First-principles data

* Li3InMn2O6 (C2/m): PBE+U lattice parameter along the a axis 5.503 angstrom, lattice parameter b 8.966 angstrom, c-axis lattice parameter 5.397 angstrom, β (conventional cell) 112.9 degrees
* WGe2SiO8 (Immm): PBE lattice parameter along the a axis 5.967 angstrom, lattice parameter b 6.278 angstrom, c-axis lattice parameter 6.367 angstrom, calculated density 6.756 g cm⁻³, average nearest-neighbor distance 1.876 angstrom, smallest first-neighbour distance of oxygen 1.798 angstrom